DFT results

At the RPBE + harmonic transition-state theory on rescaled r²SCAN geometries and vibrations level, F<sub>i</sub> diffusion in O<sub>2</sub>Ru in P4<sub>2</sub>/mnm, No. 136 (in the fastest direction, along [001]) (remark: not checked against measurements; run without spin, though r2SCAN would give the crystal moments; one saddle of the network is mostly a move of host atoms, with an assumed prefactor; an unconverged hop may be higher; a lower path may have been missed; most of the impurity would be trapped at vacancies, so a measured diffusivity would be lower) shows a log₁₀[D(100 °C)/(m² s⁻¹)] of -9.2, a log₁₀[D(400 °C)/(m² s⁻¹)] of -8.4, a log₁₀[D(800 °C)/(m² s⁻¹)] of -8.1, an activation energy for diffusion from the Arrhenius slope at 400 °C of 0.12 eV and a log₁₀ of the diffusivity prefactor in m²/s at 400 °C of -7.5. At the r²SCAN + harmonic transition-state theory level, F<sub>i</sub> diffusion in Si<sub>2</sub>Zr in Cmcm, No. 63 (in the fastest direction, along [100]) (remark: not checked against measurements; most of the impurity would be trapped at vacancies, so a measured diffusivity would be lower) shows a log₁₀[D(100 °C)/(m² s⁻¹)] of -14.5, a log₁₀[D(400 °C)/(m² s⁻¹)] of -10.7, a log₁₀[D(800 °C)/(m² s⁻¹)] of -9.0, an activation energy for diffusion from the Arrhenius slope at 400 °C of 0.63 eV and a log₁₀ of the diffusivity prefactor in m²/s at 400 °C of -6.0. At the r²SCAN+rVV10 + harmonic transition-state theory on rescaled r²SCAN geometries and vibrations level, H<sub>i</sub> diffusion in C<sub>2</sub>SiTi<sub>3</sub> in P6<sub>3</sub>/mmc, No. 194 (no tunneling, in the fastest direction, within the (001) plane) (remark: not checked against measurements) shows a log₁₀[D(100 °C)/(m² s⁻¹)] of -11.6, a log₁₀[D(400 °C)/(m² s⁻¹)] of -9.3, a log₁₀[D(800 °C)/(m² s⁻¹)] of -8.2, an activation energy for diffusion from the Arrhenius slope at 400 °C of 0.39 eV and a log₁₀ of the diffusivity prefactor in m²/s at 400 °C of -6.4. At the r²SCAN+rVV10 + harmonic transition-state theory on rescaled r²SCAN geometries and vibrations level, He<sub>i</sub> diffusion in Al<sub>3</sub>Ru<sub>2</sub> in I4/mmm, No. 139 (in the fastest direction, within the (001) plane) (remark: not checked against measurements; most of the impurity would be trapped at vacancies, so a measured diffusivity would be lower; reaching this path from the most stable site may cost more) shows a log₁₀[D(100 °C)/(m² s⁻¹)] of -11.8, a log₁₀[D(400 °C)/(m² s⁻¹)] of -9.3, a log₁₀[D(800 °C)/(m² s⁻¹)] of -8.1, an activation energy for diffusion from the Arrhenius slope at 400 °C of 0.42 eV and a log₁₀ of the diffusivity prefactor in m²/s at 400 °C of -6.1. According to r²SCAN + harmonic transition-state theory, one carbon atom introduced into the amorphous TiN structure (mean over cells, no tunneling) (remark: not checked against measurements; a site's energy may be too low, if the glass itself settled; a most stable site has a host atom moved to another place, and a lower one may have been missed; leaves out a cell with no converged saddle; for H in metallic glasses such barriers are mostly above the measured ones; a learned potential made the glass; may be off by several orders of magnitude) has a diffusion coefficient at 25 °C as log₁₀(D/(m²/s)) of -73.3, a diffusion coefficient at 100 °C as log₁₀(D/(m²/s)) of -59.9 and a diffusion coefficient at 400 °C as log₁₀(D/(m²/s)) of -36.2. At the RPBE + harmonic transition-state theory on rescaled r²SCAN geometries and vibrations level, Cl<sub>i</sub> diffusion in B<sub>2</sub>Zr in P6/mmm, No. 191 (in the slowest direction, within the (001) plane) (remark: not checked against measurements; most of the impurity would be trapped at vacancies, so a measured diffusivity would be lower) shows a log₁₀[D(100 °C)/(m² s⁻¹)] of -21.2, a log₁₀[D(400 °C)/(m² s⁻¹)] of -14.9, a log₁₀[D(800 °C)/(m² s⁻¹)] of -11.9, an activation energy for diffusion from the Arrhenius slope at 400 °C of 1.05 eV and a log₁₀ of the diffusivity prefactor in m²/s at 400 °C of -7.0. At the r²SCAN + harmonic transition-state theory level, F<sub>i</sub> diffusion in Au in Fm-3m, No. 225 (remark: not checked against measurements; most of the impurity would be trapped at vacancies, so a measured diffusivity would be lower) shows a log₁₀[D(100 °C)/(m² s⁻¹)] of -11.5, a log₁₀[D(400 °C)/(m² s⁻¹)] of -9.3, a log₁₀[D(800 °C)/(m² s⁻¹)] of -8.3, an activation energy for diffusion from the Arrhenius slope at 400 °C of 0.36 eV and a log₁₀ of the diffusivity prefactor in m²/s at 400 °C of -6.6. According to RPBE + harmonic transition-state theory on rescaled r²SCAN geometries and vibrations, S migration by the interstitial mechanism in RhSi in Pnma (on the way S takes a site of Si and pushes that atom out, in the fastest direction, along [010]) (remark: not checked against measurements; most of the impurity would be trapped at vacancies, so a measured diffusivity would be lower) has a log₁₀[D(100 °C)/(m² s⁻¹)] of -20.9, a log₁₀[D(400 °C)/(m² s⁻¹)] of -14.2, a log₁₀[D(800 °C)/(m² s⁻¹)] of -11.1, an activation energy for diffusion from the Arrhenius slope at 400 °C of 1.12 eV and a log₁₀ of the diffusivity prefactor in m²/s at 400 °C of -5.8. At the PBEsol + harmonic transition-state theory on rescaled r²SCAN geometries and vibrations level, Ar<sub>i</sub> diffusion in AlIr in Pm-3m, No. 221 (remark: not checked against measurements; the real crystal is probably full of vacancies, unlike this ideal one; the small cell strains the interstitial, raising its energy; the small cell strains the saddle, raising its energy; most of the impurity would be trapped at vacancies, so a measured diffusivity would be lower) shows a log₁₀[D(100 °C)/(m² s⁻¹)] of -12.3, a log₁₀[D(400 °C)/(m² s⁻¹)] of -9.9, a log₁₀[D(800 °C)/(m² s⁻¹)] of -8.8, an activation energy for diffusion from the Arrhenius slope at 400 °C of 0.39 eV and a log₁₀ of the diffusivity prefactor in m²/s at 400 °C of -7.0. At the r²SCAN + harmonic transition-state theory level, C<sub>i</sub> diffusion in NbSi<sub>2</sub> in P6<sub>2</sub>22, No. 180 (in the fastest direction, within the (001) plane) (remark: not checked against measurements) shows a log₁₀[D(100 °C)/(m² s⁻¹)] of -21.2, a log₁₀[D(400 °C)/(m² s⁻¹)] of -14.6, a log₁₀[D(800 °C)/(m² s⁻¹)] of -11.5, an activation energy for diffusion from the Arrhenius slope at 400 °C of 1.11 eV and a log₁₀ of the diffusivity prefactor in m²/s at 400 °C of -6.3. At the PBEsol + harmonic transition-state theory on rescaled r²SCAN geometries and vibrations level, one oxygen atom introduced into the amorphous TaC structure (mean over cells, no tunneling) (remark: not checked against measurements; the glass itself settled at a site, which makes this unsure; a most stable site has a host atom moved to another place, and a lower one may have been missed; a site's energy may be too low, if the glass itself settled; for H in metallic glasses such barriers are mostly above the measured ones; a learned potential made the glass; may be off by several orders of magnitude) shows a diffusion coefficient at 25 °C as log₁₀(D/(m²/s)) of -66.5, a diffusion coefficient at 100 °C as log₁₀(D/(m²/s)) of -54.5 and a diffusion coefficient at 400 °C as log₁₀(D/(m²/s)) of -33.2. At the RPBE + harmonic transition-state theory on rescaled r²SCAN geometries and vibrations level, Br<sub>i</sub> diffusion in AlTi in P4/mmm, No. 123 (in the fastest direction, along [001]) (remark: not checked against measurements; run without spin, though r2SCAN would give the crystal moments; most of the impurity would be trapped at vacancies, so a measured diffusivity would be lower) shows a log₁₀[D(100 °C)/(m² s⁻¹)] of -27.5, a log₁₀[D(400 °C)/(m² s⁻¹)] of -17.9, a log₁₀[D(800 °C)/(m² s⁻¹)] of -13.4, an activation energy for diffusion from the Arrhenius slope at 400 °C of 1.61 eV and a log₁₀ of the diffusivity prefactor in m²/s at 400 °C of -5.9.